Simulation summary

r2SCAN-D4//ωB97X-D3(BJ) predicts that the entrance complex for the MoCl4 + SiCl4 abstraction channel of the gas-phase MoCl5 + SiCl3 reaction (2S+1 = 3) (remark: not checked against measurements) has a relative enthalpy at 298 K (vs. separated reactants) of -10.4 kJ mol⁻¹.
HSE06 predicts that a fluorine-for-sulfur substitution in hexagonal CdS (remark: this method missed its lab check) has a most positive thermodynamically stable charge state of 1 e and a lower end of the stable charge-state range of 0.00 e.
scalar-relativistic r2SCAN predicts that the Ti–V pair (neutral atoms, isolated) (lowest-energy state found, ratio of the interatomic potential to the unscreened nuclear repulsion) (remark: not checked against measurements; r2SCAN's free Ti atom has a configuration that isn't the lowest in CCSD(T); r2SCAN's free V atom has a configuration that isn't the lowest in CCSD(T)) has an interatomic screening function at 0.8 Å separation of 0.0178, an interatomic screening function at 0.9 Å separation of 0.0120, an interatomic screening function at 1 Å separation of 0.00785, an interatomic screening function at 1.1 Å separation of 0.00502, an interatomic screening function at 1.2 Å separation of 0.00303 and an interatomic screening function at 1.3 Å separation of 0.00165.
transition-state theory on optB88-vdW//r2SCAN+rVV10 gives the reaction O-[C3H9Si]* + HfCl4 → O-HfCl3* + [C3H9Si]Cl at a full inhibitor layer of (dimethylamino)trimethylsilane (bound by SiMe3(NMe2) + H* → SiC3H9* + C2H7N; 2.8 per nm²), less one molecule per cell, on amorphous SiO2 with 4.1 OH per nm² (1.45 nm² cell, gas at 10 Pa) (remark: not checked against measurements; one patch of a glass that a learned potential made; the slab has a lower form; with estimated vibrations) a log10 of the rate constant from the adsorbed state in s⁻¹ at 250 °C of -2.5.
r2SCAN-D4/SMD//B3LYP-D4 with no outer waters gives the aqueous conversion of [FeCl2(H2O)4] (octahedral, quintet) to [FeCl2(H2O)2] (tetrahedral, quintet) (stoichiometry completed with H₂O(l)) (remark: not checked against measurements) a ΔG° at 25 °C of -8.2 kJ mol⁻¹.
r2SCAN gives F on O's site next to Ga on Al's site in alpha-Al2O3 (space group R-3c) (charge -1) (remark: such values missed their lab check) a mean O 1s BE shift vs. defect-free bulk in the initial-state approximation (2 atoms 2.6 Å from the defect centre, lower-valued of 2 groups at this distance) of -1.22 eV, an O 1s BE shift vs. defect-free bulk in the initial-state approximation (single atom 2.6 Å from the defect centre, higher-valued of 2 environments at this distance) of 0.01 eV, an initial-state shift in O 1s core-electron binding energy (ΔCEBE) from its perfect-crystal value, for a single atom 2.7 Å from the defect center of -1.00 eV, an initial-state shift in O 1s core-electron binding energy (ΔCEBE) from its perfect-crystal value, for a single atom 2.8 Å from the defect center of -1.07 eV, an initial-state shift in O 1s core-electron binding energy (ΔCEBE) from its perfect-crystal value, for a single atom 3.0 Å from the defect center of -0.20 eV and an initial-state O 1s core-level binding-energy shift relative to the perfect crystal (single atom 3.2 Å from the defect center, lower value of the 2 inequivalent sites at that distance) of -0.61 eV.
HSE06 predicts that a regular C-C bond with added 2 H near the interface of SiO2 on the polar faces of 4H-SiC (model 4) (1.1 Å from the SiO2/4H-SiC(0001) Si-face interface (interface 1), on the 4H-SiC side) (remark: one site in one model) has a net spin moment, q = -2 of 0.00 μ_B.
B3LYP-D4/C-PCM predicts that the aqueous cleavage of the Ge-Si bond of Ge(SiH3)(OH)2-SiH3 (a cluster model of SiGe) by HF with H3O⁺ (3 further explicit waters, etchant at 1 mol/L, its parts already together, associative path) (remark: this method missed its lab check; ωB97M-V's barriers for Ge and SiGe are far above those from measured etch rates) has a ΔG at 25 °C from the lower to the upper of the two points defining the ωB97M-V barrier of 168.6 kJ mol⁻¹.
HSE06 predicts that H interstitial near the amorphous SiO2/amorphous InGaZnO4 interface (z = 1.0 Å into a-InGaZnO4 (z = 0 at interface 1), nearest bonded atoms 1 O at q = +1 and 2 Ga at q = -1) (remark: one site in one model; shallow levels aren't counted) has a charge state stable throughout the band gap of amorphous InGaZnO4 of 1 e.
RPBE//rev-vdW-DF2 gives C2H4_ad → 2 CH2_ad on N/Ti-terminated TiN(100) (remark: the reactant is unbound in this method, so this means little) an activation energy from the adsorbed reactant of 2.70 eV.
ωB97M(2)//PBE0-D3(BJ) predicts that the gas-phase reaction Al(acac)Cl2 → Al(acac)Cl + Cl (acac: acetylacetonate) (remark: not checked against measurements) has a ΔH_r(T = 298 K) of 522.4 kJ mol⁻¹.
r2SCAN gives a self-supporting film (orientation (010), thickness 1.84 nm) of NiSi (space group No. 62) (11 atomic layers thick, top surface covered by an ordered oxygen overlayer at 3.5 atoms nm⁻², T = 300 K, current ∥ [001]) (remark: not checked against measurements) a G_ball/W of 7.98 G₀/nm, a ballistic conductance per unit area of 0.337 ×10¹⁵ S/m², a ballistic G/A as a fraction of the bulk value of 0.670, a ratio of electrical conductivity to that of the bulk for a common constant relaxation time of 0.376 and a ballistic conductance ratio G/G_clean (same crystallographic direction) of 0.766.
a collision-limit estimate on PBE0-D3(BJ) with Lindemann falloff gives the gas-phase reaction HBr → Br + H (remark: not checked against measurements) an upper bound on the rate constant as log10(k/s⁻¹), 300 °C, 100 Pa N2 of -25.1.
HSE06+rVV10 on r2SCAN+rVV10 geometries gives Co on free-standing pristine 1L h-BN under +2% biaxial strain (tensile) (remark: the same calculation in r2SCAN+rVV10 missed its lab check) a binding strength at the deepest site, measured from the isolated atom (positive if bound) of 0.32 eV and a relative energy of the permeation transition state (reference: isolated atom) of 5.33 eV.
PBEsol on HSE06 geometries predicts that an O vacancy with added 2 F (charge 0; 6.6 Å into the amorphous In3GaZn2O8 from the interface; nearest its centre are In at 1.2 Å, F at 1.4 Å and O at 2.1 Å) in a stack of amorphous In3GaZn2O8 with an amorphous Al2O3 overlayer (remark: atoms' shifts narrowly missed their lab check; one small model of the interface; includes a wider rearrangement of the stack) has a defect-induced initial-state In 3d core-level shift for one atom 1.2 Å from the defect center of -0.02 eV, a defect-induced initial-state O 1s core-level shift for one atom 2.1 Å from the defect center of 0.25 eV, an initial-state O 1s BE shift due to the defect for the atom with the lower of 2 distinct values 2.4 Å from its center of -0.46 eV, an initial-state O 1s core-level shift (CLS) in binding energy due to the defect for a single atom at 2.4 Å from its centre (higher in value of 2 inequivalent sites there) of 0.11 eV, a defect-induced initial-state In 3d core-level shift for one atom 2.6 Å from the defect center of 0.17 eV and a defect-induced initial-state O 1s core-level shift for one atom 2.8 Å from the defect center of 0.15 eV.
r2SCAN predicts that interfacial Pd in the Cu(111)/Si3N4(0001) coincidence interface (beta polymorph of Si3N4) (Γ = 1/0.50 atoms/nm², 9:1 interface supercell, twisted by 0°, Si3N4 lattice strained -0.3% and -0.3%) (remark: this method missed its lab check; an idealized interface, with no sites tried inside the Si3N4; the conductor would break within itself first; the fracture surfaces are metastable; includes a transfer of charge that parted faces wouldn't have) has a Δ(2γ_int) per solute atom in the Rice-Wang model, solute on the Si3N4 fracture surface (negative = embrittling) of 0.55 eV and a ΔW_sep (solute on the Si3N4 fracture surface) of 0.18 J m-2.
HSE06 (relaxed in HSE06) predicts that a-InGaZnO (In:Ga:Zn = 1:4:1) with one O atom replaced by Cl (on the site of the oxygen atom that had bonds of 1.91, 1.92 and 2.44 Å to Ga, Zn and In, E_F at the bottom of the conduction band, with respect to ½Cl2 and ½O2) (remark: a learned potential made the glass; not checked against measurements; one site in one model; includes a lasting rearrangement of the glass) has an E_f (q = -1) of 3.46 eV.
ωB97M-V//ωB97X-D3(BJ) gives the W(PF3)2 + PF3 dissociation channel of the isolated W(PF3)3 molecule (remark: not checked against measurements) an energy required to break the bond at T = 0 K of 2.73 eV.
LAK on r2SCAN geometries gives an O atom (neighbours Zn at 2.06 Å (which has 3 O), In at 2.13 Å (5 O), In at 2.15 Å (6 O), In at 2.19 Å (5 O); 3.25 Å from the defect) at interstitial H (charge -1; as H on metal; nearest metals Zn at 1.6 Å, Zn at 1.7 Å, In at 3.3 Å, Zn at 3.4 Å and Zn at 3.4 Å) in low-density a-InGaZnO4 model with ρ = 5.24 g·cm⁻³ (remark: such values missed their lab check; a learned potential made the glass; usually not the lowest form at this charge) a nuclear quadrupole coupling constant C_Q of ¹⁷O of 2.61 MHz and a η (EFG) of 0.75.
rev-vdW-DF2//r2SCAN+rVV10 predicts that the reaction AlCl3 → AlCl2* + Cl* (dissociative adsorption) on pristine Ir(111) surface (cell cross-section 1.02 nm² parallel to the surface) (remark: r2SCAN+rVV10 missed its lab check on barriers) has an E_a (relative to the adsorbed state) of 0.34 eV, a relative energy of the transition state (zero = separated reactants) of -1.54 eV and a reverse barrier height E_b,rev of 0.09 eV.
RPBE on rescaled rev-vdW-DF2 geometries predicts that inward diffusion of O at the Al-terminated θ-CuAl2(001) surface (the most weakly bound atom of an adsorbed layer of 9.6 O atoms/nm² (7 per cell), with the others left on the surface, from its most stable site up to 2.15 Å deep to that 2.15 to 5 Å deep) (remark: not checked against measurements; the layer reconstructs the surface, and other reconstructions may be lower; a host atom moved far off its site; a whole plane shifted sideways, so it may depend on the slab's size) has an E_a (overall, without ZPE) of 1.10 eV.
r2SCAN gives polar orthorhombic (Pca21) Hf0.5Zr0.5O2 with uncompensated vacancies on 3.12% of the O sites ((001) film at +2% biaxial strain, one quasi-random Hf16Zr16O62 cell, single domain, axis 1 the long one and 3 along the polarization as counted from fluorite) (remark: not checked against measurements) a stiffness matrix element C44 of 85 GPa, a stiffness matrix element C55 of 69 GPa and a stiffness matrix element C66 of 106 GPa.
ωB97M-V/SMD//B3LYP-D4 gives the aqueous cleavage of the Ga-O bond of Ga(OH)F(H2O)-OGa(OH)2(H2O) (a cluster model of Ga2O3) by HF2⁻ (3 further explicit waters, etchant at 1 mol/L, a path on which the metal first binds the new group) (remark: this method missed its lab check; the metal has fewer neighbors than in many solids, so may react far more easily than its film; the metal may hold too few waters; ωB97M-V's barriers on metals are below measured ones; forms with a further bridge, which can be much lower, were left out) a ΔG‡ component at 25 °C from the electronic energy in vacuum of -17.2 kJ mol⁻¹, a continuum solvation contribution to ΔG‡ at 25 °C of 52.5 kJ mol⁻¹, a ΔZPE‡ at 25 °C of -0.5 kJ mol⁻¹, a ΔH‡_thermal (25 °C, excl. ZPE) of -3.7 kJ mol⁻¹ and an entropy term (-TΔS) of the free energy barrier at 25 °C of 6.7 kJ mol⁻¹.
r2SCAN+rVV10 gives monoclinic (P21/c) ZrO2 with uncompensated vacancies on 1.56% of the O sites (clamped to the polar phase's (111) plane at +2% biaxial strain, in its own lowest orientation, Zr32O63 cell) a volume per cation of 33.86 Å³ and an in-plane film stress, averaged over the two in-plane directions (tensile > 0) of -1.7 GPa.